First-principles data

* SnZn3 (Pm-3m): PBEsol average volume per atom 17.4 Å³/atom